Computed values

Compound	System	Theory	Remark	Thermodynamic threshold energy at 0 K [eV]
the gas-phase dissociative ionization e⁻ + Co(CO)2(NO)(N2) → Co(CO)2(N2) + NO⁺ + 2 e⁻	-	ωB97M-V//ωB97X-D3(BJ)	not checked against measurements; spin-contaminated	10.99
gas-phase dissociative ionization e⁻ + GaMe2(NH3) → GaMe(NH3)⁺ + CH3 + 2 e⁻	-	CCSD(T)//ωB97X-D3(BJ)	not checked against measurements	8.37
the gas-phase dissociative ionization e⁻ + VO2Cl → VOCl + O⁺ + 2 e⁻	-	PBE0-D3(BJ)//ωB97X-D3(BJ)	not checked against measurements	18.87
gas-phase dissociative electron attachment e⁻ + CH2=CMeCOOMe → CH3C(CH2)C(O)OCH2 + H⁻	parent molecule: methyl methacrylate	r2SCAN-D4//ωB97X-D3(BJ)	not checked against measurements; a structure keeps a stray imaginary mode	3.26
ionizing electron–Si3Cl8 collision producing Si(SiCl3)Cl2 + SiCl3⁺ + 2e in the gas phase	parent molecule: octachlorotrisilane	r2SCAN-D4//ωB97X-D3(BJ)	not checked against measurements	10.90
ionizing collision of an electron with a free SiH(OH)2 molecule producing Si(OH)2 + H⁺ + 2e	-	r2SCAN-D4//ωB97X-D3(BJ)	not checked against measurements	15.55
gas-phase dissociative ionization e⁻ + Hf(OiPr)4 → Hf(OiPr)3⁺ + OiPr + 2 e⁻	-	r2SCAN-D4//ωB97X-D3(BJ)	not checked against measurements	10.66
the gas-phase dissociative electron attachment e⁻ + IrO2(OH) → IrO(OH)⁻ + O	-	CCSD(T)//ωB97X-D3(BJ)	not checked against measurements; a large triples correction	2.64
electron-induced dipolar dissociation of gaseous PH(CF3) into H⁻ and rearranged P(CF3)⁺	-	ωB97M-V//ωB97X-D3(BJ)	not checked against measurements	10.53
the gas-phase dissociative ionization e⁻ + Mo(CO)2(NO) → Mo(CO)(NO) + CO⁺ + 2 e⁻	-	B2GP-PLYP-D3(BJ)//ωB97X-D3(BJ)	not checked against measurements; spin-contaminated; a ground state's spin is unsure	15.92
non-resonant production of the fragment ion pair In⁺ + SiH3O⁻ by electron impact on gaseous In(OSiH3)	-	ωB97M-V//ωB97X-D3(BJ)	not checked against measurements	6.98
gas-phase dissociative ionization e⁻ + ZnMe2(thf) → ZnMe2 + THF⁺ + 2 e⁻	thf: tetrahydrofuran	B2GP-PLYP-D3(BJ)//ωB97X-D3(BJ)	not checked against measurements	9.61